## monoclinic RaCoN₃ (radium cobalt nitride) (C2/m), (010)-oriented surface, 6.7 Å thick
HISS results
remark: doubtful: the run may have ended in a false, metastable or unconverged electronic or spin state
work function Φ: 2.59 eV

## Ni5SnSe2 (I4/mmm), sheet, 1 layer
r2SCAN+rVV10 results
work function Φ: 4.89 eV

## monoclinic Rb₂Li₂ThO₄ (rubidium lithium thorium oxide) (C2/m)
DFT-r2SCAN results
formation enthalpy: -2.48 eV/atom

## Au4Cu5Zn (C2/m), (010) surface, 7.7 Å film
DFT-PBEsol results
calculated energy gap: 0.00 eV